Calculated properties

compound; symmetry; system; theory; remark; result; experimental value
TaW2; Fmmm, #69; -; EAM (force field); -; atomic volume 16.4 Å3/atom; -
cassiterite (SnO2); -; (100) slab, 11.9 Å film; HSE06@PBE; -; electron affinity 6.40 eV; SnO2 (P42/mnm): electron affinity 4.8 eV
orthorhombic PtSi; Pnma; (100) surface, 11.2 Å film; PBE; doubtful: it includes the strain energy of another functional's geometry; surface energy γ 1.49 J m⁻²; -
alpha-Ga2O3(10-11) surface; -; 8.3 Å film; HSE06@PBE; -; electron affinity 5.07 eV; Ga2O3 (β): electron affinity 4 eV (bulk)
Ga3PAs2(010) surface; Imm2, #44; 18.0 Å film; PBE; -; surface energy γ 0.57 J m⁻²; -
Ti2Ni2SiGe; P-4m2, #115; -; r²SCAN+rVV10; doubtful: it includes the strain energy of another functional's geometry; formation energy referenced to the F-43m phases of TiNiSi and TiNiGe -0.350 meV atom⁻¹; -
TiNbN2; I41/amd; (001) surface, 6.4 Å film; LDA; doubtful: it includes the strain energy of another functional's geometry; surface energy γ 1.74 J m⁻²; -
SnCd2Te3; I4/mmm, #139; -; PBE; -; atomic volume 29.7 Å3/atom; -
Al2AsSb; P1; neutral Sb vacancy (site 3 of 3), 24-atom cell, from the pure elements; SCAN; doubtful: it includes the strain energy of another functional's geometry; energy of formation 3.57 eV; -
KAu4SnGe; Ima2, #46; -; PBE+D3(BJ); doubtful: it includes the strain energy of another functional's geometry; enthalpy of formation -0.14 eV atom⁻¹; -
stannite Cu2HgGeS4; I-42m, #121; -; r²SCAN; -; "lattice parameter a 5.510 Å; c 10.49 Å"; a = 5.487, c = 10.543 Å (stannite, 300 K)
Pb2STe; R-3m, #166; Se(S) defect, 1 in 7; revPBE; doubtful: it includes the strain energy of another functional's geometry; ΔE_sub -0.12 eV; -
alpha-SnO; -; 2D form, 3 layers; LDA; -; electron affinity 3.94 eV; SnO (P4/nmm): electron affinity 3.8 eV (printed film about 4 nm thick, UPS)
Zr2CN; P4/nmm, #129; neutral V(N) defect, 32-atom cell, from the pure elements; LDA; doubtful: it includes the strain energy of another functional's geometry; energy of formation 4.17 eV; -
Pb3Se2Te(010) surface; P2_1/m, #11; 8.8 Å film; PBEsol; -; surface energy γ 0.35 J m⁻²; -
wurtzite SnC; P63mc; Sb substituting for Sn, 1 in 18; PET-OMat-S (machine-learned potential); -; ΔE_sub 0.82 eV; -
Cs2O(11-20) surface; R-3m, #166; 4.3 Å film; PBE; -; "average nearest-neighbor distance ⟨dNN⟩ 2.655 Å; height difference between the highest and lowest nuclei in the film 2.707 Å; minimum nearest-neighbour distance 2.655 Å"; -
GaS; P6_3mc, #186; 2D form, 2 layers; LDA; -; electron affinity 3.98 eV; -
KAuCl4; P2_1/c, #14; neutral Au(i) defect, 24-atom cell; MS2; doubtful; calculated HOMO-LUMO gap 0.326 eV; -
Pb2SnS2Se(010) surface; Cm, #8; 6.4 Å film; PBE0@PBE; -; calculated smallest valence-to-conduction band gap at the same k-point 1.992 eV; -
Li3Sc; Pm-3m, #221; -; PET-OMat-S (machine-learned potential); -; bulk modulus K 21 GPa; -
Mg2SnSiN4; C2, #5; -; HSE06@PBE; -; "calculated largest eigenvalue gap in the neighborhood of the Fermi level 3.451 eV; calculated HOMO-LUMO gap 3.451 eV"; -
FeGa; Pm-3m, #221; Pb(Ga) defect, 1 in 16; PBEsol; -; ΔE_sub 2.41 eV; -
BiInSb2Te6; Cm, #8; 2D form, 2 layers; PBE+D3(BJ); doubtful; valence band maximum below the vacuum level 5.02 eV; -
hexagonal GeO2; -; Al(Ge) defect, 11.1% Al; LDA; -; "net magnetic moment of the simulation cell (spin only) 1 μ_B; largest local spin magnetic moment μ_spin 0.136 μ_B"; -
CdHgZnTe3(100) surface; Imm2, #44; 6.7 Å film; PBEsol; -; valence band maximum below the vacuum level 5.04 eV; -
hexagonal diamond Sn(0001) surface; -; 11.3 Å film, hydrogen-capped; vdW-DF-C09; -; surface energy referenced to the bulk and molecular H2 0.416 J m⁻²; -
CoNiSi2(010) surface; Pmc2_1, #26; 11.5 Å film; PBE; -; average DOS within approximately ±0.2 eV of the Fermi level 0.491 states/eV per atom; -
W2Mo2Te5SSe2; Cm, #8; neutral F(i) defect, 24-atom cell, from the pure elements; rVV10; -; energy of formation -1.73 eV; -
SnSi2O6; C2, #5; neutral V(O) defect (site 3 of 3), 36-atom cell, from the pure elements; SCAN; doubtful: it includes the strain energy of another functional's geometry; energy of formation 3.89 eV; -
B2 RuAl; Pm-3m; (110) surface, 6.4 Å film; PBEsol; -; average DOS within approximately ±0.2 eV of the Fermi level 0.995 states/eV per atom; -
Sn2SbBr; R-3m; -; PBE; -; calculated VBM–CBM gap 0.00 eV; -